DFT results

compound	system	method	remark	¹¹⁵In C_Q [MHz]
amorphous InGaZnO4 (cooled at 3 K/ps)	In atom (bonded to 6 O; 2.63 Å from the defect) at interstitial H (charge -1; as a hydroxyl; nearest metals Zn at 2.3 Å, Zn at 2.5 Å, In at 2.6 Å, In at 2.6 Å and Ga at 3.0 Å)	LAK on r2SCAN geometries	such values missed their lab check, which had only other elements; a learned potential made the glass; it may ionize in a larger cell; metals trap two of the electrons, and in HSE06 such forms are almost never as stable as charge +1	204